First-principles data

cubic NiFeTi₄ (F4̄3m, No. 216) by DFT-r2SCAN => formation energy -0.2 eV atom⁻¹
cubic BiBa₃O (Pm3̄m, No. 221) by r2SCAN+rVV10 => formation energy -1.8 eV atom⁻¹
LaNi2Al3 (P6/mmm) by DFT-r2SCAN => formation energy -0.6 eV atom⁻¹
trigonal CaSiTeO₆ (P312, No. 149) by HSEsol => formation energy -2.3 eV atom⁻¹
cubic ZnPt₆Sb (Fm3̄m, No. 225) by DFT-r2SCAN => formation energy -0.3 eV atom⁻¹
monoclinic Be₂Si₂As₃P (C2, No. 5) by DFT-r2SCAN => formation energy -0.3 eV atom⁻¹
triclinic Fe₁₁O₁₂ (P1̄, No. 2) by r2SCAN+U+rVV10 => formation energy -1.5 eV atom⁻¹
orthorhombic NiPrGe₂ (Cmcm, No. 63) by DFT-r2SCAN => formation energy -0.8 eV atom⁻¹
triclinic RuZn₁₆Si₁₅O₄₈ (P1, No. 1) by DFT-r2SCAN => formation energy -2.4 eV atom⁻¹
BaSb2 (P21/m) by r2SCAN+rVV10 => formation energy -0.9 eV atom⁻¹
Ni5Rh6 (P-1) by DFT-r2SCAN => formation energy 0.0 eV atom⁻¹
monoclinic TiBiO₃Br (C2/m, No. 12) by r2SCAN+rVV10 => formation energy -2.3 eV atom⁻¹